formula	symmetry	case	method	remark	result
Mn₂FePb₃	Cmmm	on the lattice of Mn2FeSn3	r²SCAN	-	DOS near EF (about ±0.2 eV) 0.533 states/eV per atom; spin polarization ratio near the Fermi energy -12.03 %; highest spin magnetic moment among all atomic sites 3.517 μB
URhGa₅	P4/mmm	-	GGA-PBEsol	doubtful: the average over energy may be far from the value at the Fermi level itself, and can even change the other way	DOS near EF (about ±0.2 eV) 0.611 states/eV per atom
ZrNb₃Os	R3m	-	revTPSS	-	DOS near EF (about ±0.2 eV) 0.896 states/eV per atom
SrPd₃Li₂	P6/mmm	-	SCAN	-	DOS near EF (about ±0.2 eV) 0.266 states/eV per atom
AuAg	P2₁/m	on the lattice of AuIn	r²SCAN	-	DOS near EF (about ±0.2 eV) 0.281 states/eV per atom
Rh₂NiCuAl₄	Amm2	-	r2SCAN+rVV10	-	DOS near EF (about ±0.2 eV) 0.364 states/eV per atom
MnP-type MoAs	Pnma	+2% biaxial strain in the (001) plane	HSE	-	DOS near EF (about ±0.2 eV) 0.362 states/eV per atom; total energy per atom referenced to zero strain 10.54 meV atom⁻¹; average in-plane stress (tensile positive) 5.055 GPa
SmSnO	P4/nmm	on the lattice of LuSnO	HSE12s	-	DOS near EF (about ±0.2 eV) 0.170 states/eV per atom; spin polarization ratio near the Fermi energy -4.38 %; highest spin magnetic moment among all atomic sites 4.884 μB